Simulation summary

| compound | symmetry | system | method | remark | result |
|---|---|---|---|---|---|
| α-alumina | - | nearest-neighbor Hf_Al–La_Al pair | HSE | Hf_Al–La_Al(+3) may not be converged | binding energy (positive if they attract) (Hf_Al(+1) + La_Al(+2) → Hf_Al–La_Al(+3)) -0.21 eV |
| Zn2Ge2AsP3 | No. 5 | - | r²SCAN | - | nearest neighbours (Ge–P) 2.34 Å; nearest neighbours (Zn–P) 2.35 Å; nearest neighbours (Ge–As) 2.42 Å |
| GeAsS | No. 52 | Br_S | DD-RSH-CAM | further charges may be stable | transition level above valence band (+1/-1) 1.92 eV; transition level below conduction band (+1/-1) 0.90 eV |
| HfS2 | R-3m | P on S's site, in the growth that favours it most | r²SCAN+rVV10 with HSE06 band edges | - | formation energy with Fermi level at valence band top (charge +3) 0.61 eV; formation energy with Fermi level at valence band top (charge +2) 1.36 eV; formation energy with Fermi level at valence band top (charge 0) 1.91 eV; formation energy with Fermi level at valence band top (charge -1) 2.62 eV |
| Gd3Y13O24 | No. 5 | (110) slab, top layer YO3, then 2 Y, from the bulk band edges | HSE | - | ionization energy 5.71 eV |
| wurtzite ZnO | P63mc | F on O's site next to a vacancy of Zn | HSE | - | binding energy (positive if they attract) (Fermi level at the valence band's top) 0.61 eV; binding energy (positive if they attract) (Fermi level at mid-gap) 1.66 eV; binding energy (positive if they attract) (Fermi level at the conduction band's bottom) 1.66 eV; binding energy (positive if they attract) (between neutral defects) 3.11 eV |
| GaAl2N3 | No. 8 | - | r²SCAN with HSE06 band edges | - | p type limit above valence band 0.45 eV; n type limit below conduction band -0.15 eV |
| FeNi7 | No. 225 | (110) slab, top layer a half layer of Ni, then FeNi3 | r²SCAN | - | tensile surface stress averaged over directions 2.1 N/m |
| La4ZrN4 | No. 166 | - | r²SCAN+rVV10 | - | layer net moment 1.38 μB per formula unit; layer thickness between outermost nuclei 11.81 Å; layer strain when freed -0.6 %; layer spacing in the crystal 15.71 Å; shortest contact between layers 4.46 Å |
| Bi2CuSbO6 | No. 14 | Sb_Bi | r²SCAN with HSE06 band edges | - | unpaired electrons (charge +1) 1; unpaired electrons (charge 0) 0.00; unpaired electrons (charge -2) 0.00 |
| NaPbB5O9 | No. 14 | V_B, 4e position (0.41, 0.56, 0.13), grown under conditions most conducive to this defect | r²SCAN with HSE06 band edges | - | formation energy with Fermi level at valence band top (charge +2) 1.43 eV; formation energy with Fermi level at valence band top (charge +1) 1.89 eV; formation energy with Fermi level at valence band top (charge 0) 3.85 eV; formation energy with Fermi level at valence band top (charge -1) 6.05 eV; formation energy with Fermi level at valence band top (charge -2) 9.37 eV; formation energy with Fermi level at valence band top (charge -3) 12.16 eV |
| Li2CdSiS4 | No. 31 | Li_Cd, in the growth environment that most promotes this defect | r²SCAN with HSE06 band edges | - | formation energy with Fermi level in mid gap -0.11 eV |
| HgIn4As4Se | No. 160 | (11-20) slab, top layer HgIn4As4Se, then HgIn4As4Se | r²SCAN+rVV10 | - | tensile surface stress averaged over directions 0.5 N/m |
| LuRu3O9 | No. 11 | (100) slab, top layer 2 O (out of 3 O), then 2 Ru, O, O (out of 3 O) and 2 O, from the bulk band edges | r²SCAN | - | ionization energy 5.82 eV |
| CaZn2As2 | No. 164 | As_Zn, in the growth environment that most promotes this defect | r²SCAN with HSE06 band edges | further charges may be stable | formation energy with Fermi level in mid gap 1.96 eV |
| Hg5O4Cl2 | Ibam | (010) surface, ending in Hg over HgO2, from the bulk band edges | HSE | - | ionization energy 6.67 eV |
| CuTiSn2S5 | No. 36 | (010) slab, top layer S, then S and Cu | r²SCAN+rVV10 | - | outer atoms move out from slab middle (S) -0.43 Å |
| Co2Si-type distrontium germanide | - | (101) slab, top layer SrGe, then Sr, from the bulk band edges | HSE | - | electron affinity 2.20 eV |
| MgPd2PtO6 | Cmmm | Pd vacancy | r²SCAN with HSE06 band edges | further charges may be stable | zero phonon line (hole capture at charge -3) 0.31 eV; relaxation energy (hole capture at charge -3) 0.06 eV; emission peak if radiative (hole capture at charge -3) 0.25 eV; emission width at 300 K (hole capture at charge -3) 0.13 eV |
| GaAl3As4 | No. 215 | C_As | r²SCAN with HSE06 band edges | - | transition level above valence band (0/-1) 0.07 eV; transition level below conduction band (0/-1) 1.82 eV |
| Ag2Sn3Se4 | No. 12 | (110) slab, top layer a half layer of Sn, then Se | r²SCAN+rVV10 | - | surface energy 0.45 J/m2 |
| CsH3P2O6 | P-1 | (110) surface, ending in H over O, from the bulk band edges | r²SCAN | - | ionization energy 6.09 eV |
| 3R-tungsten diselenide | - | F_Se, 3a site at x = 0, y = 0, z = 0.25, growth conditions giving the lowest defect formation energy | r²SCAN+rVV10 with HSE06 band edges | - | formation energy with Fermi level in mid gap 1.92 eV |
| TiIrSi | No. 62 | (001) slab, top layer Ti, then Si | r²SCAN | - | work function 3.98 eV |
| chalcopyrite beryllium silicon nitride | No. 122 | (102) slab, top layer BeSiN2, then BeSiN2, from the bulk band edges | HSE | - | ionization energy 7.69 eV |
| CaMnBi2 | P4/nmm | dilute Nb solute | r²SCAN+rVV10 | it replaces Mn | heat of solution at saturation 1.00 eV; change of volume -2.9 Å³ per solute atom; solute moment 1.5 μB |
| chalcopyrite copper gallium diselenide | No. 122 | V_Cu (q = 0), Cu-rich | r²SCAN | - | unrelaxed formation energy 0.38 eV |
| α-quartz silica | No. 154 | nearest-neighbor C_Si–Li_i pair | HSE | C_Si–Li_i can rearrange into a lower defect | transition level above valence band (+1/0) 5.72 eV; transition level below conduction band (+1/0) 2.07 eV; transition level above valence band (0/-1) 5.87 eV; transition level below conduction band (0/-1) 1.91 eV |
| Ca2NiO4 | No. 139 | (001) slab, top layer O, then Ca | r²SCAN | - | surface energy 0.84 J/m2 |
| Sr4CaMn2O6S2 | P-4m2 | neutral O vacancy, site 2g at 0 0.5 0.57, O-rich | r²SCAN | - | formation energy 4.03 eV |
| HgCd2S3 | No. 9 | N_S, site at 0.37 0.25 0.63, multiplicity 4, Wyckoff letter a | HSE | - | transition level above valence band (+3/+2) 0.35 eV; transition level below conduction band (+3/+2) 1.17 eV |
| Gd2Ti1.75Sn0.25O7 | No. 227 | random-alloy phase | r²SCAN | - | mean sizes of spin moments in atomic spheres (Gd) 6.83 μB |